Calculated properties

We ran DFT-r2SCAN on Ag2Zn2AlInSe6 (P1) (remark: doubtful) and found that its hole effective mass (harmonic mean over directions) is 0.912 m0.

We ran DFT-PBEsol on ordered MgSe0.8Te0.2 (R3m) and found that its hole effective mass (harmonic mean over directions) is 0.490 m0.

When Hf2Ru3Sn (P-3m1) is calculated with DFT-r2SCAN, the hole effective mass (harmonic mean over directions) is 0.193 m0.

When ZnSnO3 (C2/m) is calculated with MVS (remark: doubtful), the hole effective mass (harmonic mean over directions) is 2.519 m0.

When Lu2ZrO5 (C2/c) is calculated with DFT-PBEsol (remark: doubtful), the hole effective mass (harmonic mean over directions) is 2.106 m0.

We ran OFR2 on Y2Si2O7 (YPS) (Fd-3m) and found that its hole effective mass (harmonic mean over directions) is 1.492 m0.

We ran DFT-r2SCAN on BaSn3Te4 (Cmmm) and found that its hole effective mass (harmonic mean over directions) is 0.073 m0.

We ran DFT-r2SCAN on Ba2LaTaS6 (R-3) (remark: doubtful) and found that its hole effective mass (harmonic mean over directions) is 1.747 m0.

We ran rVV10 on Hf3SSe5 (P3m1) and found that its hole effective mass (harmonic mean over directions) is 0.263 m0.

When CsYSe2 (P-3m1) is calculated with DFT-PBEsol, the hole effective mass (harmonic mean over directions) is 0.424 m0, the isotropic shear modulus μ (Hill approximation) is 20.92 GPa, the E_Hill is 52.96 GPa, the C11 is 65.36 GPa and the C12 is 23.13 GPa.

We ran rev-vdW-DF2 on AuSbS2 (Pm) (remark: doubtful) and found that its hole effective mass (harmonic mean over directions) is 1.528 m0.

We ran DFT-PBEsol on Cd5ZnS4Se2 (P3m1) and found that its hole effective mass (harmonic mean over directions) is 0.291 m0, its isotropic shear modulus μ (Hill approximation) is 17.24 GPa, its E_Hill is 47.13 GPa, its C11 is 80.49 GPa and its C12 is 47.73 GPa.

We ran DFT-r2SCAN on HfZr2N4 (Cm) (remark: doubtful) and found that its hole effective mass (harmonic mean over directions) is 0.703 m0.

We ran DFT-r2SCAN on Ca2WS5 (C2) and found that its hole effective mass (harmonic mean over directions) is 1.262 m0.

We ran DFT-HSE06 on BaGeF6 (barium fluorogermanate) (R-3) (remark: doubtful) and found that its hole effective mass (harmonic mean over directions) is 4.392 m0.

When SrPb4SeS4 (Imm2) is calculated with DFT-HSE06, the hole effective mass (harmonic mean over directions) is 0.226 m0, the highest Γ-point phonon frequency of the simulation cell is 235.7 1/cm and the enthalpy of mixing ΔH_mix from the Immm end members SrPb4Se5 and SrPb4S5 is -0.366 meV/atom.

We ran DFT-r2SCAN on CaMgSe2 (R-3m) and found that its hole effective mass (harmonic mean over directions) is 0.437 m0.

We ran DFT-PBEsol on SrCdS2O8 (R-3) (remark: doubtful) and found that its hole effective mass (harmonic mean over directions) is 3.020 m0.

When Sc6YBiO12 (R-3) is calculated with DFT-r2SCAN, the hole effective mass (harmonic mean over directions) is 2.009 m0.

When Li3SbSe2Te2 (Cmm2) is calculated with DFT-PBEsol, the hole effective mass (harmonic mean over directions) is 0.805 m0, the isotropic shear modulus μ (Hill approximation) is 3.71 GPa, the E_Hill is 9.36 GPa, the polycrystalline Poisson's ratio ν (Hill average) is 0.261 and the polycrystalline P-wave velocity is 1.825 km s⁻¹.

We ran DFT-PBEsol on YTeBr (P4/nmm) (remark: doubtful) and found that its hole effective mass (harmonic mean over directions) is 0.353 m0.

When Ba6S5Te (C2/m) is calculated with DFT-PBEsol, the hole effective mass (harmonic mean over directions) is 0.654 m0, the isotropic shear modulus μ (Hill approximation) is 23.96 GPa, the E_Hill is 60.57 GPa, the polycrystalline Poisson's ratio ν (Hill average) is 0.264 and the polycrystalline P-wave velocity is 4.025 km s⁻¹.

We ran DFT-PBEsol on Mg2InAl3O8 (R-3m) (remark: doubtful) and found that its hole effective mass (harmonic mean over directions) is 1.749 m0.

When CuBiO4 (I-4) is calculated with LAK, the hole effective mass (harmonic mean over directions) is 3.490 m0.